C10H10O2S2 in P2_1; r²SCAN + SOC; r2SCAN E_g w/ SOC: 3.54 eV
Nb2Co5Ir in Amm2; DFT-r2SCAN; single-crystal elastic constant C44: 95.1 GPa; single-crystal elastic constant C55: 89.7 GPa; single-crystal elastic constant C66: 91.5 GPa